Computed values

With binary-encounter-Bethe (BEB) theory on G0W0 levels//ωB97X-D3(BJ), we obtain for gaseous MoCl(CO)5 (name: pentacarbonylchloromolybdenum) (remark: not checked against measurements) an electron-impact ionization rate coefficient (Maxwellian electrons, kT = 2 eV) of 8.8e-16 m³/s, an electron-impact ionization rate coefficient (Maxwellian electrons, kT = 3 eV) of 5.8e-15 m³/s, an electron-impact ionization rate coefficient (Maxwellian electrons, kT = 5 eV) of 3.3e-14 m³/s and an electron-impact ionization rate coefficient (Maxwellian electrons, kT = 10 eV) of 1.6e-13 m³/s.
With binary-encounter-Bethe (BEB) theory on Hartree-Fock orbitals with an ωB97M-V threshold, we obtain for gaseous RuCl(NH2) (name: amidochlororuthenium) (remark: not checked against measurements; its ionization threshold is unsure) an electron-impact ionization rate coefficient (Maxwellian electrons, kT = 2 eV) of 3e-16 m³/s and an electron-impact ionization rate coefficient (Maxwellian electrons, kT = 3 eV) of 2.4e-15 m³/s.
With binary-encounter-Bethe (BEB) theory on Hartree-Fock orbitals with an ωB97M-V threshold, we obtain for gaseous Ti(OEt) (name: ethoxotitanium) (remark: not checked against measurements; a ground state's spin is unsure) an electron-impact ionization rate coefficient (Maxwellian electrons, kT = 2 eV) of 1.9e-15 m³/s and an electron-impact ionization rate coefficient (Maxwellian electrons, kT = 3 eV) of 7.8e-15 m³/s.
With binary-encounter-Bethe (BEB) theory on G0W0 levels//ωB97X-D3(BJ), we obtain for gaseous Zr(MeCp)2Me(OMe) (name: methoxo(methyl)bis(methylcyclopentadienyl)zirconium) (remark: not checked against measurements) an electron-impact ionization rate coefficient (Maxwellian electrons, kT = 2 eV) of 1.9e-15 m³/s, an electron-impact ionization rate coefficient (Maxwellian electrons, kT = 3 eV) of 1.2e-14 m³/s, an electron-impact ionization rate coefficient (Maxwellian electrons, kT = 5 eV) of 7e-14 m³/s and an electron-impact ionization rate coefficient (Maxwellian electrons, kT = 10 eV) of 3.3e-13 m³/s.